r²SCAN + one-dimensional multiphonon theory with HSE06 coupling predicts that yttrium replacing aluminum complexed with a vacant oxygen site in corundum (Al2O3) (net spin 0 μB at charge +2 and 1 μB at charge +1, in a metastable form at charge +1) (remark: such values missed their lab check badly, and real capture can be far faster) has a σp(T = 300 K) for direct multiphonon capture of a hole at a defect of charge +1 of 5.1e-23 cm². r²SCAN predicts that a Ga atom (bonded to 4 O; 2.97 Å from the defect) at an O vacancy holding one H (charge +1; as H on metal; the missing O was bonded to 3 In and 1 Zn; nearest metals In at 2.0 Å, Zn at 2.0 Å, In at 2.3 Å, In at 2.4 Å and Ga at 3.2 Å) in In-Ga-Zn oxide (amorphous, 2:1:1 metal atomic ratio) (remark: not checked against measurements; a learned potential made the glass; without the cell's charged background, about 0.2 eV higher per unit of positive charge; with the core hole its sign may differ) has an initial-state chemical shift of the Ga 1s binding energy from its mean in the defect-free film of 0.11 eV and a Ga 1s binding energy shift in the initial-state approximation, relative to the same atom without the defect of 0.06 eV. HSE predicts that interstitial Li in Al7BN8 (Cm) (an ordered alloy) (remark: a lower state may be missing; the carriers may be the host's own; a further charge may be stable; this method missed its lab check) has a maximum stable charge state of 1 e and a lowest stable charge state of 0.00 e. HSE06 on r²SCAN geometries gives an O atom (neighbours Zn at 1.91 Å (which has 4 O), Zn at 1.96 Å (4 O), In at 2.03 Å (2 O); 3.4 Å from the defect) at an O vacancy holding one H (charge 0; as H on metal; the missing O was bonded to 1 In and 2 Zn; nearest metals Zn at 1.8 Å, Zn at 1.9 Å, In at 2.5 Å, Zn at 2.8 Å and In at 3.0 Å) in In-Ga-Zn oxide (amorphous, 1:1:4 metal atomic ratio) (remark: not checked against measurements; a learned potential made the glass; this form is never the stable one in HSE06) an isotropic ¹⁷O hyperfine constant a_iso of -37.3 MHz, a ¹⁷O hyperfine tensor eigenvalue closest to zero of -17.2 MHz, a principal ¹⁷O hyperfine coupling constant of intermediate magnitude of -17.6 MHz and a principal value of A(¹⁷O) with the largest magnitude of -76.9 MHz. TASK predicts that N_O near the a-SiO2/a-InGaZnO4 interface (0.8 Å into the amorphous InGaZnO4 from interface 1, at a site bonded to 1 Ga + 1 In + 1 Si) (remark: one site in one model; a metastable level in HSE06; the same calculation in HSE06 missed its lab check) has a (0/-1) charge transition level above the VBM of amorphous InGaZnO4 of 1.35 eV. r²SCAN ΔSCF on r²SCAN+rVV10 geometries gives a surface Ti atom (bonded to 5 N, and to O of the adsorbate; level with the adsorbate-free surface's top heavy atom; one of 2 alike) beside reacted BuPO3H2 (split into C4H10O3P (on Ti) and H (on Ti)) on pristine TiN(100) (coverage 0.56 per nm²) (remark: its lab check passed, but had no case like this; its calibration, in a metal, may not carry over; other products may be lower) a Ti 2p3/2 binding energy (referenced to the Fermi level, calibrated to one measured line) of 455.26 eV. PBEsol ΔSCF on r²SCAN+rVV10 geometries gives a surface Ru atom (bonded to O and 9 Ru, and to O of the adsorbate; 0.9 Å below the adsorbate-free surface's top heavy atom) beside intact adsorbed Hf(MeCp)2Me(OMe) on Ru(0001), with a quarter layer of O in hcp hollows (2×2) (coverage 0.57 per nm²) (remark: its lab check passed, but had no case like this; at best metastable, as a reacted form is lower) a Ru 3d5/2 binding energy (referenced to the Fermi level, calibrated to one measured line) of 280.21 eV and a ruthenium 3d5/2 core-electron binding energy shift (ΔCEBE) from the same level in the substrate of 0.22 eV. rev-vdW-DF2 gives the band of the bend of OH bonded to Si (mixed with the Si-O stretch of OH bonded to Si; the higher in wavenumber of 2 such; one mode per cell) at the reacting site after the step Hf-O-H* + SiCl4 → Hf-O-SiCl3* + HCl (earlier: HfCl4 binds at O-H and loses Cl as HCl, then H2O replaces the grafted group's Cl with OH, releasing HCl (three times)) on (101) surface of α-cristobalite SiO2 with 4.9 Q³ silanols/nm² (1.6 nm² cell) (remark: such values missed their lab check in r2SCAN+rVV10; the product may have lower forms) a harmonic frequency of 1014 cm^-1. G0W0@ωB97X-D3(BJ)//ωB97X-D3(BJ) gives gaseous GeH(OMe)2 (name: hydridodimethoxogermanium) (remark: not checked against measurements) a BE of occupied level 19 (levels counted from the highest, degeneracies grouped) of 31.0 eV. HSE gives V_O with added H near the a-HfO2/a-SiO2 interface (2.7 Å into the amorphous HfO2 from interface 1) (remark: one site in one model; includes a wider rearrangement of the stack; a lower structure may be missing; not checked against measurements) a binding energy Eb referenced to an isolated H atom, positive for a bound state, for the Fermi level at the middle of the amorphous HfO2 band gap of 2.24 eV. PW6B95-D3(BJ)//ωB97X-D3(BJ) gives the gas-phase abstraction Mo((CH3)3CN)2Cl2 + H → Mo((CH3)3CN)2Cl + HCl (remark: the same calculation in ωB97M-V missed its lab check on activation energies) a Δ‡H at 298 K (doublet PES, referenced to separated reactants) of -16.8 kJ/mol. PBEsol ΔSCF on r²SCAN+rVV10 geometries gives an O atom (bonded to O, and to 2 Cu of the surface) of intact adsorbed HO2 on clean (111) surface of copper (coverage 1.14 per nm²) (remark: at best metastable, as a reacted form is lower) an O 1s binding energy (referenced to the Fermi level, calibrated to one measured line) of 530.87 eV. optB88-vdW//rev-vdW-DF2 gives Ta(CH3)3Cl2* → Ta(CH2)(CH3)2Cl2* + H* on Cl-precovered, Al-terminated Al3Ta(110) (7.2 Cl/nm²) (1.4 nm² cell) (remark: the same calculation in rev-vdW-DF2 missed its lab check on clean surfaces' barriers; the layer has a lower arrangement that the search missed; the surface itself rearranges; counts from the reactant's rearranged layer; may include a further rebuilding of the surface; a lower path may have been missed) a transition-state energy relative to the gas-phase reactant of 0.78 eV. r²SCAN+rVV10 predicts that the reaction CH3* + H* → CH4(g) (recombinative desorption) at facing atoms of two dimer rows (Ge-CH3 and Ge-H) on otherwise clean Si(001)-2×1 (2.36 nm² cell) (remark: a bare dimer is flat rather than buckled in some state; a state with two lone dangling bonds may have a lower, spin-polarized form) has a zero-point energy correction to the reaction energy to the separated products of 0.01 eV. r²SCAN predicts that an O atom (bonded to 4 Zn; 3.21 Å from the defect) at an O vacancy holding one H (charge -1; as H on metal; the missing O was bonded to 1 Ga and 2 Zn; nearest metals Ga at 1.5 Å, Zn at 1.5 Å, Zn at 1.9 Å, Zn at 3.1 Å and Zn at 3.2 Å) in non-crystalline Ga-Zn oxide of metal composition Ga:Zn = 1:5 (remark: not checked against measurements; a learned potential made the glass; it may ionize in a larger cell; metals trap two of the electrons, and in HSE06 such forms are almost never as stable as charge +1; without the cell's charged background, about 0.2 eV higher per unit of positive charge; with the core hole its sign may differ) has an initial-state chemical shift of the O 1s binding energy from its mean in the defect-free film of -0.29 eV and an O 1s binding energy shift in the initial-state approximation, relative to the same atom without the defect of -0.03 eV. ωB97M-V/SMD//B3LYP-D4 predicts that the second intermediate in the aqueous cleavage of the Ge-N bond of GeF3-NHGe(OH)3 (a cluster model of the oxidised surface of a nitride of Ge) by HCl (3 further explicit waters, etchant at 1 mol/L, its parts already together, associative path; at this point: adduct) has a Wiberg index of the scissile Ge–N bond to the leaving group of 0.61, a net atomic charge of the germanium centre from intrinsic atomic orbitals of 1.69 e, an IAO-derived partial atomic charge on the N being displaced of -0.89 e and a Wiberg bond index (WBI) for the new Ge-Cl bond of 0.87.